According to r2SCAN, a NiFe3NbSc(11-23) slab [#160] has an E_surf of 2.25 J/m^2.